Calculated properties

PBE+D3(BJ) predicts that a neutral Sn vacancy in TaSnSe4 in P2/m (24-atom cell) has a DOS within ~0.4 eV of E_F of 0.380 states/eV per atom.
RPBE gives a neutral Al-on-Co antisite in LaCoAl4 in Pmma (24-atom cell) a DOS within ~0.4 eV of E_F of 0.443 states/eV per atom.
LAK predicts that Cd incorporated on the Zn sublattice (Cd_{Zn}) in MoSi2-type Ti2Zn (site fraction 1/9) has a DOS within ~0.4 eV of E_F of 0.722 states/eV per atom.
DFT (PBE) gives P incorporated on the S sublattice (P_{S}) in tetragonal Li2Mg3As2S in P4/mmm, tetragonal (site fraction 1/4) a DOS within ~0.4 eV of E_F of 0.219 states/eV per atom.
SCAN predicts that rock-salt hafnium(III) nitride in Fm-3m, cubic has a DOS within ~0.4 eV of E_F of 0.286 states/eV per atom.
rev-vdW-DF2 predicts that cubic MgAg2Cd in Fm-3m, cubic has a DOS within ~0.4 eV of E_F of 0.280 states/eV per atom.
DFT (r2SCAN) predicts that orthorhombic Fe6Co3PdNi2 in Cmmm, orthorhombic has a DOS within ~0.4 eV of E_F of 0.764 states/eV per atom, a near-E_F spin polarization of -65.94 % and a maximum spin magnetic moment on a single atom of 2.957 Bohr magnetons.
r²SCAN+rVV10 predicts that monoclinic TiPt3SSe7 in Pm, monoclinic has a DOS within ~0.4 eV of E_F of 0.170 states/eV per atom.